Simulation summary

CO2 on a (2×1)-O overlayer at threefold hollows on Mo(110), θ_O = 1/2 ML, 0.89 intact molecules per nm² by r2SCAN+rVV10 (remark: not checked against measurements) => energy of adsorption, negative when adsorption is favorable -0.56 eV
aqueous [Ce(C2H3O2)(OH)(H2O)5]⁺, distorted dodecahedral, doublet, ligand bound by 2 carboxyl O; ligand, in any protonation state: acetate by ωB97M-V/SMD//B3LYP-D4 with no outer waters => HOMO level -8.408 eV, energy of the lowest unoccupied molecular orbital (which may be diffuse) 0.311 eV, continuum solvation energy -360.7 kJ mol⁻¹, dipole moment about the center of mass 4.47 D